Relaxed structures from a DFT study of interstitial H in amorphous InGaZnO4 (cooled at 270 K/ps)

They can include metastable forms and reference structures, such as a clean host or a free molecule. Learned potentials proposed many of the starting structures, and made any amorphous part.

A periodic cell (Ga24HIn24O96Zn24, charge +1), relaxed in r2SCAN:
169
Lattice="13.0541 0 0 0 13.0541 0 0 0 13.0541" pbc="T T T"
O 11.186 4.23 0.228
O 9.704 1.998 0.276
O 4.29 11.824 0.329
O 9.965 11.765 0.426
In 4.716 6.91 0.542
O 9.66 8.172 0.773
O 7.189 10.247 0.753
O 0.038 2.461 1.026
Zn 6.684 4.62 1.034
O 0.28 12.182 1.021
In 2.439 12.691 1.011
Zn 3.745 3.46 1.07
O 2.09 9.957 1.122
Zn 9.4 0.319 1.318
Ga 11.231 2.623 1.259
O 8.74 4.9 1.415
O 4.674 9.207 1.357
In 9.156 10.109 1.354
Ga 0.318 10.11 1.536
Zn 6.65 1.659 1.736
O 3.042 1.64 1.754
O 6.291 6.367 1.797
Zn 12.275 6.945 1.781
O 5.654 3.27 2.015
Zn 9.327 6.711 1.998
In 5.529 11.071 1.955
O 0.465 5.206 2.052
O 3.151 7.023 2.169
Ga 3.08 8.865 2.272
O 11.04 0.646 2.469
O 12.862 8.593 2.476
O 5.712 0.11 2.57
O 8.273 1.133 2.68
In 1.399 2.553 2.684
Ga 12.603 12.804 2.653
O 2.895 4.175 2.833
Ga 2.029 5.819 2.926
O 3.091 12.127 2.894
O 11.002 3.264 3.006
Zn 9.213 4.268 3.139
O 10.989 6.294 3.113
O 9.958 9.953 3.22
O 12.955 11.068 3.275
Zn 3.981 0.717 3.352
Ga 6.603 6.439 3.567
O 0.642 0.791 3.682
Zn 4.72 3.719 3.657
O 6.732 10.846 3.696
O 8.419 6.233 3.766
In 12.376 4.781 3.852
O 2.712 9.475 3.89
Zn 1.766 11.184 3.9
In 9.93 1.53 4.114
In 11.897 9.323 4.164
In 7.029 13.005 4.218
O 1.069 6.3 4.446
O 5.44 5.291 4.454
O 5.949 7.919 4.465
O 3.99 2.181 4.717
O 0.777 3.312 4.656
Ga 9.343 10.798 4.72
O 9.028 12.605 4.698
O 9.048 3.35 4.79
Ga 6.561 9.559 5.01
In 9.972 6.446 5.189
Zn 13.006 1.599 5.348
O 6.899 1.836 5.468
In 4.436 6.762 5.532
O 5.105 12.771 5.46
O 10.873 8.23 5.6
Zn 3.38 9.785 5.624
O 10.995 10.873 5.64
H 3.162 12.236 5.567
O 11.421 5.009 5.663
O 0.433 9.23 5.651
Ga 1.214 7.569 5.808
O 8.208 9.829 5.808
O 2.438 11.611 5.774
O 11.188 1.414 5.915
In 2.5 3.112 6.006
Ga 5.253 1.436 6.149
Ga 7.94 3.197 6.213
O 2.975 7.987 6.218
O 5.228 9.864 6.267
O 3.371 5.029 6.384
Zn 10.636 12.549 6.479
O 1.337 1.334 6.816
O 6.921 4.512 6.921
Zn 9.499 8.776 6.911
Zn 12.338 10.15 6.919
Zn 5.091 4.442 7.014
O 8.979 6.904 6.96
Zn 5.231 11.735 7.081
Zn 1.207 12.45 7.114
O 9.208 0.442 7.328
O 4.373 2.601 7.31
In 12.582 4.801 7.291
O 0.813 6.575 7.381
O 5.32 6.757 7.453
O 12.316 12.161 7.624
Ga 10.421 1.866 7.754
O 9.056 3.157 7.783
O 1.373 3.801 7.786
O 5.989 0.465 7.927
In 7.315 6.406 7.949
Zn 2.442 5.572 8.062
In 4.968 8.727 8.206
O 11.884 3.009 8.331
Zn 7.832 13.038 8.47
Ga 1.189 2.109 8.575
O 12.671 9.256 8.617
O 4.725 10.79 8.646
O 9.729 9.708 8.656
O 1.897 11.656 8.67
O 6.994 8.453 8.826
Zn 12.954 7.279 9.039
O 11.906 5.678 9.101
O 3.154 8.368 9.105
In 4.786 1.616 9.181
O 10.608 0.898 9.439
Ga 12.072 12.835 9.361
Ga 8.512 3.672 9.477
Ga 8.103 9.717 9.542
In 1.699 9.775 9.483
O 2.762 1.798 9.579
O 7.507 5.182 9.632
O 7.428 11.466 9.599
Ga 11.238 9.744 9.696
O 0.45 0.873 9.784
Ga 11.698 4.07 9.933
O 3.006 5.486 9.871
Ga 5.624 11.373 10.095
O 7.984 2.035 10.325
In 2.439 12.763 10.345
O 11.736 11.354 10.443
O 0.896 8.022 10.6
O 4.718 12.941 10.554
O 5.228 2.991 10.655
O 10.023 3.705 10.662
Zn 2.843 7.224 10.651
O 11.154 8.431 11.01
O 13.009 3.647 11.107
O 2.269 10.813 11.211
In 10.044 1.619 11.303
In 3.558 4.128 11.27
O 8.429 9.185 11.332
Zn 7.289 6.014 11.369
O 5.487 10.11 11.42
Ga 6.769 2.634 11.622
O 9.237 6.183 11.805
O 11.853 0.754 12.008
In 0.622 1.865 12.017
Ga 9.663 7.912 11.989
Ga 12.781 8.267 11.995
O 2.176 0.553 12.222
O 6.346 7.412 12.241
O 7.557 4.148 12.312
O 3.348 7.836 12.34
Ga 6.803 9.18 12.328
Zn 5.104 0.161 12.443
In 3.582 9.903 12.515
In 11.837 11.808 12.527
O 2.097 3.631 12.681
Ga 9.46 4.582 12.733
O 6.459 1.342 12.86
In 0.206 4.703 12.99
O 4.628 4.846 12.954
O 12.703 6.746 12.964
O 12.485 9.827 12.963

A periodic cell (Ga24HIn24O96Zn24, charge +1), relaxed in HSE06:
169
Lattice="13.0541 0 0 0 13.0541 0 0 0 13.0541" pbc="T T T"
O 11.177 4.266 0.226
O 9.742 1.996 0.271
O 4.28 11.831 0.355
O 9.978 11.756 0.426
In 4.728 6.923 0.542
O 9.655 8.18 0.774
O 7.206 10.242 0.772
O 0.029 2.478 1.006
O 0.268 12.178 1.022
In 2.426 12.716 1.002
Zn 3.738 3.471 1.072
Zn 6.685 4.632 1.052
O 2.083 9.93 1.116
Zn 9.428 0.326 1.319
Ga 11.231 2.672 1.251
O 8.737 4.901 1.421
O 4.674 9.218 1.364
In 9.173 10.113 1.354
Ga 0.317 10.115 1.529
O 3.022 1.656 1.741
Zn 6.643 1.652 1.746
O 6.286 6.382 1.809
Zn 12.28 6.943 1.779
O 5.651 3.272 2.014
O 0.459 5.203 2.04
Zn 9.315 6.715 2.004
In 5.545 11.065 1.951
O 3.136 7.023 2.144
Ga 3.079 8.859 2.266
O 11.027 0.616 2.511
O 12.811 8.614 2.462
O 5.698 0.1 2.581
O 8.266 1.113 2.678
In 1.381 2.558 2.667
Ga 12.599 12.798 2.656
O 2.88 4.173 2.822
Ga 2.025 5.816 2.904
O 3.029 12.171 2.883
O 11.016 3.263 3.006
Zn 9.246 4.28 3.15
O 10.981 6.273 3.105
O 9.944 9.985 3.222
Zn 3.963 0.726 3.342
O 12.961 11.068 3.275
Zn 4.71 3.726 3.65
Ga 6.601 6.447 3.577
O 0.62 0.819 3.66
O 6.689 10.847 3.71
In 12.381 4.788 3.849
O 8.417 6.23 3.777
O 2.741 9.494 3.875
Zn 1.771 11.18 3.905
In 9.911 1.506 4.116
In 11.882 9.341 4.156
In 7.01 12.998 4.219
O 5.42 5.305 4.438
O 1.062 6.291 4.418
O 5.96 7.91 4.499
O 0.783 3.32 4.644
O 3.983 2.191 4.726
Ga 9.34 10.809 4.733
O 8.992 12.605 4.71
O 9.043 3.321 4.782
Ga 6.55 9.56 5.02
In 9.974 6.46 5.184
Zn 13 1.612 5.335
O 6.885 1.828 5.473
O 5.092 12.771 5.475
In 4.457 6.74 5.567
O 10.829 8.256 5.564
O 0.408 9.188 5.639
Zn 3.38 9.752 5.623
O 10.997 10.88 5.638
H 3.171 12.203 5.58
O 11.438 5.047 5.655
Ga 1.206 7.539 5.792
O 8.195 9.843 5.808
O 2.443 11.588 5.785
O 11.181 1.414 5.908
In 2.493 3.115 5.99
Ga 5.243 1.429 6.147
Ga 7.925 3.197 6.197
O 2.966 7.948 6.175
O 5.222 9.854 6.284
O 3.383 5.001 6.406
Zn 10.679 12.555 6.488
O 1.354 1.324 6.787
O 6.918 4.537 6.874
Zn 9.472 8.774 6.907
Zn 12.339 10.134 6.912
Zn 5.096 4.403 7.046
O 8.978 6.897 6.953
Zn 5.235 11.729 7.093
Zn 1.226 12.442 7.128
O 9.236 0.41 7.347
O 4.388 2.578 7.329
In 12.561 4.799 7.299
O 0.811 6.55 7.37
O 5.332 6.768 7.472
O 12.335 12.158 7.636
Ga 10.395 1.87 7.751
O 8.996 3.122 7.787
O 1.353 3.768 7.78
O 6.002 0.448 7.943
In 7.321 6.398 7.938
Zn 2.424 5.537 8.068
In 4.992 8.73 8.222
O 11.804 3.058 8.31
Ga 1.252 2.068 8.548
Zn 7.843 13.007 8.461
O 12.678 9.262 8.622
O 9.737 9.69 8.667
O 4.753 10.779 8.665
O 1.899 11.653 8.695
O 7.007 8.444 8.836
Zn 12.965 7.288 9.027
O 11.923 5.686 9.107
O 3.165 8.386 9.086
In 4.821 1.598 9.196
O 10.615 0.919 9.444
Ga 12.073 12.852 9.366
O 2.8 1.706 9.532
Ga 8.504 3.666 9.483
In 1.718 9.779 9.494
O 7.502 5.179 9.616
Ga 8.116 9.704 9.552
O 7.443 11.447 9.608
Ga 11.247 9.75 9.698
O 0.447 0.903 9.761
Ga 11.683 4.079 9.925
O 3.014 5.486 9.876
Ga 5.644 11.365 10.109
O 7.986 2.05 10.355
O 11.732 11.364 10.438
In 2.462 12.75 10.357
Zn 2.857 7.243 10.634
O 0.906 8.037 10.594
O 4.742 12.93 10.571
O 5.215 2.983 10.671
O 10.014 3.715 10.659
O 11.161 8.441 11.019
O 12.97 3.644 11.12
O 2.31 10.808 11.208
In 10.058 1.638 11.3
In 3.58 4.167 11.289
O 8.432 9.184 11.341
Zn 7.295 6.023 11.356
O 5.505 10.133 11.457
Ga 6.766 2.644 11.639
O 9.236 6.199 11.802
O 11.855 0.738 11.977
In 0.599 1.869 11.999
Ga 9.671 7.922 11.993
Ga 12.792 8.271 11.991
O 2.128 0.543 12.212
O 7.551 4.162 12.317
O 6.36 7.418 12.253
O 3.393 7.849 12.321
Ga 6.814 9.183 12.343
Zn 5.133 0.138 12.455
In 3.592 9.908 12.533
In 11.836 11.807 12.52
O 2.092 3.651 12.647
Ga 9.448 4.607 12.737
O 6.464 1.347 12.868
O 12.508 9.839 12.945
In 0.204 4.71 12.976
O 4.623 4.866 12.965
O 12.732 6.752 12.959
